Simulation summary

* B33 ZrPt: hybrid DFT (HSE06) DOS near EF (about ±0.4 eV) 0.370 states/eV per atom
* rhombohedral intermetallic W4Cr (R-3m, #166): MACE-MPA-0 (machine-learned potential) atomic volume 15.3 A^3/atom
* ZrVPt4Ga2 (P-6m2), 1 + 1 superlattice: DFT (PBEsol) DOS near EF (about ±0.4 eV) 0.524 states/eV per atom, GH 53.71 GPa, Young's modulus E in the Hill approximation 148.2 GPa, maximum zone-centre vibrational frequency of the computational cell 238.5 cm⁻¹, VRH Poisson's ratio 0.380, polycrystalline longitudinal elastic wave velocity vl 4.498 km s⁻¹
* Mg2SeS (Pca21), 2 + 2 superlattice: TASK (remark: doubtful) directional harmonic mean hole mass ⟨1/mh*⟩⁻¹ 0.940 m_0
* tetragonal CuAlBr4 (copper aluminum bromide) (I-4, #82): DFT (r2SCAN) (remark: doubtful) directional harmonic mean hole mass ⟨1/mh*⟩⁻¹ 3.984 m_0
* rhombohedral AuNiO2 (gold nickel oxide) (R-3m, #166): PBEsol+DMFT calculated bandgap 0.00 eV
* trigonal CdZn2BiSb (cadmium zinc bismuth antimonide) (P3m1, #156), 3 + 3 superlattice: hybrid DFT (HSE06) calculated bandgap 0.00 eV
* tetragonal intermetallic Ti2RhAu3 (P4mm, #99): r2SCAN+rVV10 DOS near EF (about ±0.4 eV) 0.633 states/eV per atom
* rhombohedral Cr3Mo3Ge2 (chromium molybdenum germanide) (R32, #155), 1 + 1 superlattice: DFT (PBEsol) incompressibility 251 GPa
* orthorhombic LuScMn2Ru2Si2Ge2 (C222, #21), 1 + 1 superlattice: DFT (r2SCAN) ΔHf -0.69 eV/atom
* monoclinic intermetallic Ti8CoIr (P21/m, #11), 2 + 2 superlattice: DFT (r2SCAN) mass density 6.718 g cm⁻³, average nearest-neighbor distance 2.617 Å, unit-cell edge length a 7.147 Å, b lattice parameter 3.066 Å, lattice constant c 14.30 Å, lattice angle β of the conventional cell 90.10 degrees
* orthorhombic CoPdGe2 (cobalt palladium germanide) (Pmc21, #26), 1 + 1 superlattice: PET-OMat-S (machine-learned potential) GH 54.12 GPa, Young's modulus E in the Hill approximation 143.5 GPa, maximum zone-centre vibrational frequency of the computational cell 271.9 cm⁻¹, VRH Poisson's ratio 0.326, polycrystalline longitudinal elastic wave velocity vl 4.906 km s⁻¹, aggregate shear-wave velocity VS 2.494 km s⁻¹
* tetragonal CuNiO2 (copper nickel oxide) (P-4m2, #115), 2 + 2 superlattice: PBEsol+U calculated bandgap 0.00 eV [experimental value: CuNiO2 (phase not stated): band gap = 2.4 eV (sol-gel film on p-Si)]
* monoclinic ordered Ta0.5Nb0.5As0.5P0.5 (Cm, #8), 1 + 1 superlattice: PET-MAD-S 1.6 (machine-learned potential) ΔHf -0.89 eV/atom
* L10 NiFe (P4/mmm, #123): DFT (r2SCAN) incompressibility 193 GPa
* tetragonal ordered NaSr0.5Ca0.5Sb (P-4m2, #115), 1 + 1 superlattice: DFT (r2SCAN) (remark: doubtful) directional harmonic mean hole mass ⟨1/mh*⟩⁻¹ 3.516 m_0
* anti-CdI2-type Ti2O: DFT (PBEsol) DOS near EF (about ±0.4 eV) 0.429 states/eV per atom
* cubic Fe3Si (iron silicide) (Pm-3n, #223): PET-OMat-S (machine-learned potential) ΔHf -0.28 eV/atom [experimental value: Fe3Si (Fm-3m): formation enthalpy = -94.1 kJ/mol (298 K)]
* monoclinic Ti2CoSb (titanium cobalt antimonide) (P21/m, #11): DFT (r2SCAN) ΔHf -0.39 eV/atom
* rhombohedral Mg2ScN (magnesium scandium nitride) (R-3m, #166): hybrid DFT (HSE06) ΔHf -0.30 eV/atom
* Pb3SnSe2S2 (Pmm2), 1 + 1 superlattice: mBJ (remark: doubtful) directional harmonic mean hole mass ⟨1/mh*⟩⁻¹ 0.171 m_0
* Ba2CuAgSb2 (P-6m2), 1 + 1 superlattice: r2SCAN+D3(BJ) (remark: doubtful: the gap is so narrow that the bands may be crossed or inverted) calculated bandgap 0.11 eV
* A15 V3Ga (Pm-3n): DFT (PBEsol) atomic volume 13.2 A^3/atom
* Cs2Tl2NiPdSe4 (Pmn21), 2 + 2 superlattice: DFT (r2SCAN) me* 0.64 m_0
* trigonal MnCdSe2 (manganese cadmium selenide) (P-3m1, #164), 1 + 1 superlattice: WC net spin moment 1.24 μB per atom
* cubic intermetallic TiTaRe4 (F-43m, #216): PET-OMAD-S (machine-learned potential) atomic volume 16.0 A^3/atom
* MnSeTe, two-dimensional crystal: r2SCAN+rVV10 unit-cell edge length a 3.658 Å, average nearest-neighbor distance 2.555 Å, vertical distance between the top and bottom atoms 2.980 Å
* cubic intermetallic WCo4Pt (F-43m, #216): EAM (force field) GH 79.62 GPa, Young's modulus E in the Hill approximation 214.5 GPa, second-order elastic constant C11 317.3 GPa, second-order elastic constant C12 191.7 GPa, second-order elastic constant C44 93.30 GPa, maximum zone-centre vibrational frequency of the computational cell 449.4 cm⁻¹
* orthorhombic ordered Ta3Al0.5Ga0.5 (Amm2, #38), 1 + 1 superlattice: DFT (r2SCAN) optical reflectivity at a wavelength of 589 nm 55.77 %, index of refraction at 589 nm 3.578, index of refraction at 193 nm 1.690
* orthorhombic Co4Ni4N (cobalt nickel nitride) (Pmm2, #25), 2 + 2 superlattice: DFT (PBEsol) DOS near EF (about ±0.4 eV) 1.235 states/eV per atom, spin polarization P close to the Fermi level -51.23 %, largest local magnetic moment (spin contribution) 1.905 μB
* orthorhombic Cd2TaN3 (cadmium tantalum nitride) (Cmc21, #36): DFT (LDA) directional harmonic mean hole mass ⟨1/mh*⟩⁻¹ 1.343 m_0
* orthorhombic K2Ga2O2TeS (Pmm2, #25), 1 + 1 superlattice: PBEsol+D3(BJ) (remark: doubtful: the k-mesh, or the interpolation on it, may be too coarse) DOS near EF (about ±0.4 eV) 0.152 states/eV per atom